Crystal	Symmetry	Case	Theory	Remark	Result
Ca₂MgTe₃	P3̄m1, #164	-	PET-OMAD-S (machine-learned potential)	-	G_VRH 27.02 GPa; E_VRH 66.96 GPa; c11 76.81 GPa; c12 24.09 GPa; c13 27.83 GPa; c33 72.12 GPa
Y₂ZrO₃	I4/mmm, #139	-	HSE06 hybrid DFT	-	G_VRH 46.21 GPa; E_VRH 126.7 GPa; c11 257.2 GPa; c12 190.4 GPa; c13 61.02 GPa; c33 336.2 GPa
Ti₃Nb₃Pt₂	Pmm2, #25	-	DFT (PBEsol)	-	Debye characteristic temperature from elastic data 401.0 K
CdI2-type VI₂	P3̄m1, #164	uniaxially strained by -3% along [11̄00]	MACE-MPA-0+D3(BJ) (machine-learned potential)	-	lowest zone-center optical phonon frequency (negative if imaginary) 95.84 cm^-1
BaSnTe₂	P4/mmm, #123	-	MS-PBEl	doubtful: it includes the strain energy of another functional's geometry	excess enthalpy over a mechanical mixture of Fm3̄m SnTe and Fm3̄m BaTe 109.7 meV/atom
Ru2O3	C2/c	-	HSE12s+SOC	-	electronic DOS in a window of about ±0.2 eV centered on the Fermi energy 0.258 states/eV per atom
HfV₂CN₂	I4mm, #107	-	HSE12s+SOC	-	calculated band gap 0.00 eV
HfIn₂Zn	I4̄m2, #119	-	r2SCAN+SOC	-	electronic DOS in a window of about ±0.2 eV centered on the Fermi energy 0.599 states/eV per atom; average band velocity magnitude at E_F 5.434 10⁵ m/s
Sr₃Zn₂O₅	Immm, #71	-	DFT (PBEsol)	-	formation energy -2.18 eV per atom
Ga3Al3As2Sb4	P3m1	-	PET-MAD-S 1.6 (machine-learned potential)	-	lowest zone-center optical phonon frequency (negative if imaginary) 32.04 cm^-1
LaAu₂GeSi	I4mm, #107	-	DFT (PBEsol)	without LO-TO splitting	maximum zone-center phonon frequency (no LO-TO splitting) 353 cm^-1
KRbAuBr₃I	Pm, #6	-	DFT (PBEsol)	-	lowest zone-center optical phonon frequency (negative if imaginary) 41.04 cm^-1